compound; symmetry; functional; net moment [μB/atom]
tetragonal scandium nickel germanide (ScNi2Ge3); I4/mmm; r2SCAN; 0.0
Y2PtI2; P-3m1; PBE; 0.0
2H-AgNiO2; P63/mmc; r2SCAN+rVV10; 0.2
LiCoMnO4; Imma; r2SCAN; 0.0
double perovskite Sr2VMoO6; -; r2SCAN; 0.0
Li2SnS3; C2/m; PBE; 0.0
Cs4NaGdTe4; I-4; PBE; 0.7
cubic intermetallic LaZn2; Fd-3m; PBE; 0.0